Simulation summary

When *Ti(N(CH3)2)2Cl2 + *AlCl2 → *Ti(N(CH3)2)2Cl + *AlCl3 on γ-TiAl(110) (Al-terminated) is calculated with harmonic transition-state theory on optB88-vdW//rev-vdW-DF2 (remark: the same calculation in rev-vdW-DF2 missed its lab check on barriers), the log₁₀(k_1/s⁻¹), forward step, per site with θ = 1 for each adsorbed reactant, T = 200 °C is 7.7, the log₁₀(k_1/s⁻¹), forward step, per site with θ = 1 for each adsorbed reactant, T = 300 °C is 8.6, the log₁₀(k_1/s⁻¹), forward step, per site with θ = 1 for each adsorbed reactant, T = 400 °C is 9.2 and the log10 of the reverse rate coefficient in s⁻¹ per surface site at 300 °C, for unit coverages of the reacting species is 7.8. When the removal of one surface atom as AlBr3(g) on Br-covered RuAl(110) at a coverage of 16.0 Br atoms/nm², starting from the clean surface (1.00 nm² supercell) is calculated with r2SCAN+rVV10 (remark: not checked against measurements; a rebuilt layer, which a real surface needn't reach; an upper bound; r2SCAN+rVV10's magnetism here may be an artefact), the lowest-energy removal cost among the sites examined, any ligands taken off the surface is 0.84 eV.